Calculated properties

compound	symmetry	functional	lowest optical phonon frequency at Γ (imaginary shown as negative) [1/cm]
NbB₄	#194	SevenNet-l3i5 (machine-learned potential)	93.07